First-principles data

SrCa3Te4 in Pm-3m, gap: HSE06, wavelength: 248, period: 100, width: 30, height: 150 | an index that was given by hand (remark: with an index that was given by hand) | TM transmittance of the wire-grid polarizer at 248 nm: 41 % | 248 nm refractive index (RI) of the film: 2.79 | film k at 248 nm: 1.60
SrLa2Se2S2 in I2_12_12_1 | Meep, on r2SCAN with the gap of HSE06 | TM transmittance of the wire-grid polarizer at 248 nm: 41 %